First-principles data

Ti4C2SSe (P-6m2), F(S), substitution level 1/4 | LDA | density of states N(E) averaged over approximately E_F ± 0.4 eV 0.394 states/eV per atom
BaCo2Si2 (I4/mmm), Ni(Si), substitution level 1/10 | r2SCAN | density of states N(E) averaged over approximately E_F ± 0.4 eV 0.734 states/eV per atom
Ru2Ir9Ni (P4/mmm), neutral V(Ni), 48 atoms per supercell | r2SCAN | density of states N(E) averaged over approximately E_F ± 0.4 eV 0.936 states/eV per atom
Mg7Y3Ru (P63/mmc), Ir(Ru), substitution level 1/4 | PBEsol | density of states N(E) averaged over approximately E_F ± 0.4 eV 0.659 states/eV per atom
La2Ag3Cu2 (C2/m) | HSE12s | density of states N(E) averaged over approximately E_F ± 0.4 eV 0.537 states/eV per atom
ScHCl (R-3m), Lu(Sc), substitution level 1/8 | SG4 | density of states N(E) averaged over approximately E_F ± 0.4 eV 0.238 states/eV per atom
TaWN2 (Cmc21), Hf(Ta), substitution level 1/8 | HSE06 | density of states N(E) averaged over approximately E_F ± 0.4 eV 0.329 states/eV per atom
Zr2InC (R-3m) | r²SCAN+SOC | density of states N(E) averaged over approximately E_F ± 0.4 eV 0.315 states/eV per atom
RhCo2NiAl4 (R-3m) | PBEsol | density of states N(E) averaged over approximately E_F ± 0.4 eV 0.498 states/eV per atom | spin polarization P close to the Fermi level 6.08 % | shear modulus (VRH average) 84.96 GPa | polycrystalline Young's modulus (Hill) 221.5 GPa | elastic stiffness coefficient c11 336.3 GPa | elastic stiffness coefficient c12 126.5 GPa
Ba4Sr4Ca5 (I4/m) | PBEsol | density of states N(E) averaged over approximately E_F ± 0.4 eV 1.578 states/eV per atom
IrSn2 (Fm-3m), As(Sn), substitution level 1/16 | WC | density of states N(E) averaged over approximately E_F ± 0.4 eV 0.429 states/eV per atom
Cu4MnTe4 (I-42m) | r2SCAN | density of states N(E) averaged over approximately E_F ± 0.4 eV 0.461 states/eV per atom | spin polarization P close to the Fermi level 25.97 % | largest local magnetic moment (spin contribution) 4.115 μB
ZrPt6Ag (P4/mmm), Zn(Pt) (next to 4 Ag and 8 Pt), x_Zn = 8.33% | r²SCAN+SOC | density of states N(E) averaged over approximately E_F ± 0.4 eV 0.619 states/eV per atom
Pd3Ni7 (P-6m2), Fe(Ni) (site 2 of 4), x_Fe = 14.3% | PBEsol+SOC | density of states N(E) averaged over approximately E_F ± 0.4 eV 1.484 states/eV per atom | total magnetization of the cell 7.187 μB | largest local magnetic moment (spin contribution) 2.589 μB | maximum on-site orbital magnetic moment (absolute value) 0.075 μB
Zr10CrSb4As (C2), neutral As(Sb), 32 atoms per supercell | HSE06 | density of states N(E) averaged over approximately E_F ± 0.4 eV 0.634 states/eV per atom
Ca3Mg4 (P63/m) | rMS-RPBEl | density of states N(E) averaged over approximately E_F ± 0.4 eV 0.750 states/eV per atom
CaPt3B (P-31m), neutral B interstitial, 30-atom cell | mBEEF | density of states N(E) averaged over approximately E_F ± 0.4 eV 0.310 states/eV per atom
Ni3Au5 (Cmmm), Cd(Au) (site 1 of 3), substitution level 1/20 | GAM | density of states N(E) averaged over approximately E_F ± 0.4 eV 1.366 states/eV per atom | spin polarization P close to the Fermi level -13.10 % | total magnetization of the cell 0.886 μB | largest local magnetic moment (spin contribution) 0.150 μB
MoIr2Al (P4/mmm), Mn(Ir), substitution level 1/16 | HSE06 | density of states N(E) averaged over approximately E_F ± 0.4 eV 0.267 states/eV per atom
Ga5P3Sb2 (Imm2), Ge(P) (site 1 of 2), substitution level 1/9 | PBEsol | density of states N(E) averaged over approximately E_F ± 0.4 eV 0.146 states/eV per atom
Ca2Cu3ZnGe4 (P-4m2), neutral Cu vacancy (4-fold site), 30-atom cell | r2SCAN | density of states N(E) averaged over approximately E_F ± 0.4 eV 0.332 states/eV per atom
Zr3Ta5C8 (C2/m), neutral V(C) (site 1 of 4), 48 atoms per supercell | r2SCAN | density of states N(E) averaged over approximately E_F ± 0.4 eV 0.249 states/eV per atom
La2RuAgC (P4/mmm), neutral La-on-Ru antisite, 30-atom cell | r²SCAN+SOC | density of states N(E) averaged over approximately E_F ± 0.4 eV 0.605 states/eV per atom
IrPtSn4 (P4/mmm) | LDA (remark: doubtful) | density of states N(E) averaged over approximately E_F ± 0.4 eV 0.302 states/eV per atom
Nb2Mo2S7Se (P3m1), As substituting for S (site 1 of 7), 1 in 21 | r²SCAN+D3(BJ) | density of states N(E) averaged over approximately E_F ± 0.4 eV 0.377 states/eV per atom
Au5SiSb (P4/mmm), neutral Sb(i), 28 atoms per supercell | HSE06 | density of states N(E) averaged over approximately E_F ± 0.4 eV 0.252 states/eV per atom
MnB (Cmcm), C substituting for B, 25% C | WC | density of states N(E) averaged over approximately E_F ± 0.4 eV 0.596 states/eV per atom | spin polarization P close to the Fermi level 8.30 % | total magnetization of the cell 6.601 μB | largest local magnetic moment (spin contribution) 1.640 μB
Nb4InGaB2 (P-6m2), neutral Ga-on-In antisite, 32-atom cell | HSE06 | density of states N(E) averaged over approximately E_F ± 0.4 eV 0.246 states/eV per atom
Ti3ZnO (Cmcm), neutral V(Zn), 30 atoms per supercell | AM05 | density of states N(E) averaged over approximately E_F ± 0.4 eV 0.810 states/eV per atom
NiCu3 (C2/m), neutral He(i), 32 atoms per supercell | SCAN+rVV10 | density of states N(E) averaged over approximately E_F ± 0.4 eV 0.444 states/eV per atom
TiNi5Si (P4/mmm), neutral Ni(Ti), 28 atoms per supercell | r2SCAN | density of states N(E) averaged over approximately E_F ± 0.4 eV 0.424 states/eV per atom | spin polarization P close to the Fermi level -25.09 % | total magnetization of the cell 2.142 μB | largest local magnetic moment (spin contribution) 1.043 μB
TiSi2 (titanium disilicide) (P3212), Sn(Ti), substitution level 1/9 | HSE06 | density of states N(E) averaged over approximately E_F ± 0.4 eV 0.283 states/eV per atom